Simulation summary

We ran r2SCAN+U+rVV10 on FeWO4Cl (P4/nmm, tetragonal) and found that its resultant moment per magnetic site with spin orientations relaxed is 0.00 Bohr magnetons.

We ran r2SCAN+U on Na2FeRh3O7 (P6_3/mmc, hexagonal) and found that its resultant moment per magnetic site with spin orientations relaxed is 0.00 Bohr magnetons.

When Ba3MnIr3O14 (Cm) is calculated with r2SCAN, the resultant moment per magnetic site with spin orientations relaxed is 0.20 Bohr magnetons.

We ran LDA on Er4Mn3Ni13B4 (Amm2, orthorhombic) (remark: 4f moments left out) and found that its resultant moment per magnetic site with spin orientations relaxed is 0.00 Bohr magnetons and its magnetization allowing for noncollinear spins is 0.00 T.

When Cu2FeRh3O7 (R3m, rhombohedral) is calculated with r2SCAN+U, the resultant moment per magnetic site with spin orientations relaxed is 0.00 Bohr magnetons.

We ran r2SCAN+U on pyrochroite Mn(OH)2 (P-3m1) and found that its resultant moment per magnetic site with spin orientations relaxed is 0.00 Bohr magnetons.

We ran r2SCAN on MnHfN2 (I41/amd) and found that its resultant moment per magnetic site with spin orientations relaxed is 4.51 Bohr magnetons.

We ran r2SCAN+U on Fe7O8 (P-1, triclinic) and found that its resultant moment per magnetic site with spin orientations relaxed is 0.00 Bohr magnetons.